Simulation summary

According to PBEsol, SrH2PbO2BrCl [Cm] has a lowest optical phonon at the zone centre (negative if imaginary) of 50.48 cm⁻¹, a mean electronic relative permittivity of 3.937 and a long-wavelength refractive index (mean over directions) of 1.984.